DFT results

formula & case & method & remark & infrared intensity (per cell, field normal to the surface) [km/mol] \\
\hline
(101) surface of α-cristobalite SiO2 with 4.9 Q³ silanols/nm² & band of the bend of CH bonded to two C and Ru (mixed with the skeletal bend at CH bonded to two C and Ru; the 6th highest in wavenumber of 6 such; 5 modes per cell) at the reacting site after the step O-H* + RuCpEt(CO)2 → O-Ru(C5H5)(CO)2* + C2H6, 1.6 nm² supercell & rev-vdW-DF2 & not checked against measurements; the product may have lower forms & 14 \\